Computed values

[DFT (r2SCAN)] Mn2BiSb in Pmmn: largest atom-resolved magnetic moment = 4.00 μ_B, saturation magnetic polarisation Js = 0.98 T, absolute spin polarisation at the Fermi level = 7 %, magnetic energy difference ΔE = E_other − EFM (lowest-energy other order) = 74 meV per magnetic atom
[r²SCAN+U] Cr3Mo2O12 in Cm: largest atom-resolved magnetic moment = 2.22 μ_B, saturation magnetic polarisation Js = 0.38 T, magnetic energy difference ΔE = E_other − EFM (lowest-energy other order) = 3 meV per magnetic atom
[DFT (r2SCAN)] NaLiCuOF₂ in I4/mmm, no. 139: largest atom-resolved magnetic moment = 0.57 μ_B, saturation magnetic polarisation Js = 0.00 T, magnetic energy difference ΔE = E_other − EFM (lowest-energy other order) = -129 meV per magnetic atom
[r²SCAN+U] MnCrO₂ in I-42d, no. 122: largest atom-resolved magnetic moment = 4.04 μ_B, saturation magnetic polarisation Js = 0.00 T, magnetic energy difference ΔE = E_other − EFM (lowest-energy other order) = -121 meV per magnetic atom
[DFT (r2SCAN)] Lu₂Fe₃Ru in P6₃/mmc, no. 194: largest atom-resolved magnetic moment = 2.69 μ_B, saturation magnetic polarisation Js = 0.81 T, absolute spin polarisation at the Fermi level = 47 %, magnetic energy difference ΔE = E_other − EFM (lowest-energy other order) = 16 meV per magnetic atom
[DFT (r2SCAN)] Sc₂Fe₃Ge₂Si₃ in P4/mnc, no. 128 (remark: the magnetic order is undecided): largest atom-resolved magnetic moment = 0.93 μ_B, saturation magnetic polarisation Js = 0.00 T, absolute spin polarisation at the Fermi level = 0.00 %
[DFT (r2SCAN)] Ti6VFe5N2 in R-3m: largest atom-resolved magnetic moment = 2.37 μ_B, saturation magnetic polarisation Js = 0.42 T, absolute spin polarisation at the Fermi level = 23 %
[DFT (r2SCAN)] CuAl₃O₆ in Ia-3, no. 206: largest atom-resolved magnetic moment = 1.01 μ_B, saturation magnetic polarisation Js = 0.00 T, magnetic energy difference ΔE = E_other − EFM (lowest-energy other order) = -38 meV per magnetic atom
[DFT (r2SCAN)] Mn₂TiSe₄ in Cmmm, no. 65: largest atom-resolved magnetic moment = 4.33 μ_B, saturation magnetic polarisation Js = 0.00 T, magnetic energy difference ΔE = E_other − EFM (lowest-energy other order) = -41 meV per magnetic atom
[r²SCAN+U] spinel manganese ferrite in Fd-3m, no. 227: largest atom-resolved magnetic moment = 3.99 μ_B, saturation magnetic polarisation Js = 0.75 T, magnetic energy difference ΔE = E_other − EFM (lowest-energy other order) = -170 meV per magnetic atom; vs experiment: ordered moment 4.6 μB (spinel, for Mn, 4.2 K, tetrahedral A site, neutron diffraction), saturation magnetisation 0.503 T (spinel, 298 K)
[r²SCAN+rVV10] RuIrO₅ in P2₁, no. 4: largest atom-resolved magnetic moment = 0.56 μ_B, saturation magnetic polarisation Js = 0.00 T, absolute spin polarisation at the Fermi level = 0.00 %, magnetic energy difference ΔE = E_other − EFM (lowest-energy other order) = -18 meV per magnetic atom
[r²SCAN+rVV10] CoGaTaS₅ in P-3m1, no. 164 (remark: the magnetic order is undecided): largest atom-resolved magnetic moment = 0.27 μ_B, saturation magnetic polarisation Js = 0.05 T, absolute spin polarisation at the Fermi level = 58 %, magnetic energy difference ΔE = E_other − EFM (lowest-energy other order) = 0.0 meV per magnetic atom
[DFT (PBEsol)] VCo₂Ni₆Si₂ in Immm, no. 71 (remark: the magnetic order is undecided): largest atom-resolved magnetic moment = 0.50 μ_B, saturation magnetic polarisation Js = 0.00 T, absolute spin polarisation at the Fermi level = 0.00 %, magnetic energy difference ΔE = E_other − EFM (lowest-energy other order) = -3 meV per magnetic atom
[r²SCAN+rVV10] Cu₅GaO₃S in I4/mmm, no. 139: largest atom-resolved magnetic moment = 0.21 μ_B, saturation magnetic polarisation Js = 0.00 T, absolute spin polarisation at the Fermi level = 0.00 %, magnetic energy difference ΔE = E_other − EFM (lowest-energy other order) = -7 meV per magnetic atom
[r²SCAN+U] Cu₅FeO₄ in P-1, no. 2: largest atom-resolved magnetic moment = 3.63 μ_B, saturation magnetic polarisation Js = 0.00 T, magnetic energy difference ΔE = E_other − EFM (lowest-energy other order) = -286 meV per magnetic atom
[DFT (r2SCAN)] NiPd₅Se in P4/mmm, no. 123 (remark: the magnetic order is undecided): largest atom-resolved magnetic moment = 1.42 μ_B, saturation magnetic polarisation Js = 0.20 T, absolute spin polarisation at the Fermi level = 23 %, magnetic energy difference ΔE = E_other − EFM (lowest-energy other order) = 2 meV per magnetic atom
[DFT (r2SCAN)] MnTcO₄ in P2/c, no. 13: largest atom-resolved magnetic moment = 2.44 μ_B, saturation magnetic polarisation Js = 0.00 T
[r²SCAN+rVV10] KMn4As3 in P4/mmm: largest atom-resolved magnetic moment = 3.93 μ_B, saturation magnetic polarisation Js = 0.00 T, magnetic energy difference ΔE = E_other − EFM (lowest-energy other order) = -387.8 meV per magnetic atom
[r²SCAN+U] Mg₁₂Ni₃O₁₆ in I4/mmm, no. 139: largest atom-resolved magnetic moment = 1.52 μ_B, saturation magnetic polarisation Js = 0.00 T, magnetic energy difference ΔE = E_other − EFM (lowest-energy other order) = -14 meV per magnetic atom
[r²SCAN+rVV10] CuTaWO7 in Cc: largest atom-resolved magnetic moment = 0.95 μ_B, saturation magnetic polarisation Js = 0.00 T, magnetic energy difference ΔE = E_other − EFM (lowest-energy other order) = -80 meV per magnetic atom
[r²SCAN+U+rVV10] Cr₂Si₄O₁₁ in C2/m, no. 12: largest atom-resolved magnetic moment = 2.14 μ_B, saturation magnetic polarisation Js = 0.00 T, magnetic energy difference ΔE = E_other − EFM (lowest-energy other order) = -202 meV per magnetic atom
[DFT (r2SCAN)] LaVAl₂ in Pmma, no. 51: largest atom-resolved magnetic moment = 1.61 μ_B, saturation magnetic polarisation Js = 0.03 T, absolute spin polarisation at the Fermi level = 11 %
[r²SCAN+U] Ni(BF₄)F₂ in P-1, no. 2: largest atom-resolved magnetic moment = 1.05 μ_B, saturation magnetic polarisation Js = 0.00 T, magnetic energy difference ΔE = E_other − EFM (lowest-energy other order) = -1 meV per magnetic atom
[r²SCAN+U+rVV10] Ba₄ZnScOsMoO₁₂ in P4/mmm, no. 123: largest atom-resolved magnetic moment = 1.29 μ_B, saturation magnetic polarisation Js = 0.00 T, magnetic energy difference ΔE = E_other − EFM (lowest-energy other order) = -51 meV per magnetic atom
[r²SCAN+U] MnScAlO₄ in R3m, no. 160: largest atom-resolved magnetic moment = 3.98 μ_B, saturation magnetic polarisation Js = 0.00 T, magnetic energy difference ΔE = E_other − EFM (lowest-energy other order) = -112 meV per magnetic atom
[r²SCAN+U] copper metasilicate in Pnma, no. 62: largest atom-resolved magnetic moment = 0.72 μ_B, saturation magnetic polarisation Js = 0.00 T, magnetic energy difference ΔE = E_other − EFM (lowest-energy other order) = -16 meV per magnetic atom
[DFT (r2SCAN)] Ca₇LaCo₈N₈ in P-4m2, no. 115: largest atom-resolved magnetic moment = 1.41 μ_B, magnetic energy difference ΔE = E_other − EFM (lowest-energy other order) = -187 meV per magnetic atom
[r²SCAN+rVV10] MnIrGe in Pnma: largest atom-resolved magnetic moment = 3.92 μ_B, saturation magnetic polarisation Js = 1.03 T, absolute spin polarisation at the Fermi level = 28 %, magnetic energy difference ΔE = E_other − EFM (lowest-energy other order) = 8 meV per magnetic atom
[DFT (r2SCAN)] Sr₂Y₂CP₂ in P4mm, no. 99 (remark: the magnetic order is undecided): largest atom-resolved magnetic moment = 0.05 μ_B, saturation magnetic polarisation Js = 0.01 T, absolute spin polarisation at the Fermi level = 21 %
[r²SCAN+U] NiGaF₅ in P2₁/c, no. 14: largest atom-resolved magnetic moment = 1.75 μ_B, saturation magnetic polarisation Js = 0.00 T, magnetic energy difference ΔE = E_other − EFM (lowest-energy other order) = -4 meV per magnetic atom
[r²SCAN+rVV10] MnCuZnP₂ in Cm, no. 8: largest atom-resolved magnetic moment = 3.74 μ_B, saturation magnetic polarisation Js = 0.03 T, absolute spin polarisation at the Fermi level = 16 %, magnetic energy difference ΔE = E_other − EFM (lowest-energy other order) = -107 meV per magnetic atom
[DFT (r2SCAN)] MnAl₃N₄ in P3m1, no. 156 (remark: the magnetic order is undecided): largest atom-resolved magnetic moment = 3.12 μ_B, saturation magnetic polarisation Js = 0.00 T, absolute spin polarisation at the Fermi level = 0.00 %